{"compound": "Pt4Pd3Sb", "space_group": "I4/mmm", "system": "(100) surface, 9.9 Å film", "method": "HSE06 hybrid DFT", "electronic density of states near the Fermi level (within about 0.2 eV) [states/eV per atom]": 0.631}
{"compound": "SrAg2Te2", "space_group": "P-3m1", "method": "PET-OMat-S (machine-learned potential)", "atomic volume [A^3/atom]": 29.9}
{"compound": "Ca₂Rh₃AlSi₄", "space_group": "P-4m2, tetragonal", "system": "neutral Caᵢ defect, supercell of 30 atoms", "method": "r2SCAN meta-GGA", "electronic density of states near the Fermi level (within about 0.4 eV) [states/eV per atom]": 0.410}
{"compound": "Pt3GeBi5", "space_group": "P31m", "method": "HSE12", "remark": "doubtful", "electronic density of states near the Fermi level (within about 0.2 eV) [states/eV per atom]": 0.411}
{"compound": "Ta₂Pt", "space_group": "I4/mcm, tetragonal", "system": "(1 0 0) facet, 12.7 Å thin film", "method": "DFT (PBEsol)", "WF [eV]": 4.10}
{"compound": "AuAg₂Sn", "space_group": "I-4m2, tetragonal", "system": "(1 0 0) facet, 4.3 Å thin film", "method": "HSE06 hybrid DFT", "calculated energy gap [eV]": 0.00}
{"compound": "TiTa6Nb2", "space_group": "P-3m1", "system": "Mo substituting for Nb, 1 in 8", "method": "DFT (PBEsol)", "electronic density of states near the Fermi level (within about 0.4 eV) [states/eV per atom]": 1.343}
{"compound": "Sc₄RuCu₂Ga", "space_group": "R-3m, rhombohedral", "system": "(10-10) facet, 6.6 Å thin film", "method": "r2SCAN meta-GGA", "average nearest-neighbor distance ⟨dNN⟩ [angstrom]": 2.646, "distance between the top and bottom atomic planes of the slab [angstrom]": 5.473, "shortest interatomic distance [angstrom]": 2.495}
{"compound": "Ta₅Sn", "space_group": "Cmmm, orthorhombic", "system": "(0 1 0) facet, 6.8 Å thin film", "method": "HSE06 hybrid DFT", "remark": "doubtful: it includes the strain energy of another functional's geometry", "surface formation energy [J/m^2]": 3.33}
{"compound": "GaAl₂PAs₂", "space_group": "Immm, orthorhombic", "system": "(0 0 1) facet, 17.0 Å thin film", "method": "optB88-vdW", "WF [eV]": 4.73}
{"compound": "WCrB", "space_group": "Pnma, orthorhombic", "system": "neutral Cr_W defect, supercell of 24 atoms", "method": "mBEEF", "electronic density of states near the Fermi level (within about 0.4 eV) [states/eV per atom]": 0.627}
{"compound": "InCu₃Ga₄O₈", "space_group": "Pmm2, orthorhombic", "system": "Si_Ga defect (site 1 of 2), on 1 of 8 sublattice sites", "method": "HSE06 hybrid DFT", "ΔE_sub [eV]": -1.46}
{"compound": "wolframite-type scandium orthoniobate", "system": "Li_Sc defect, on 1 of 8 sublattice sites", "method": "MS-PBEl", "total spin magnetic moment of the cell [μ_B]": 2, "maximum spin magnetic moment on a single atom [μ_B]": 0.630}
{"compound": "RbBS₂", "space_group": "R-3c, rhombohedral", "system": "(10-10) facet, 7.6 Å thin film", "method": "HSE06 hybrid DFT", "ionization potential (IP) [eV]": 5.33}
{"compound": "Sc₂TeS", "space_group": "P6₃/mmc, hexagonal", "system": "(11-20) facet, 5.7 Å thin film", "method": "r2SCAN meta-GGA", "calculated energy gap [eV]": 0.00}
{"compound": "Zr₂S", "space_group": "P-3m1, trigonal", "system": "Cl_S defect, on 1 of 9 sublattice sites", "method": "DFT (PBEsol)", "electronic density of states near the Fermi level (within about 0.4 eV) [states/eV per atom]": 0.552}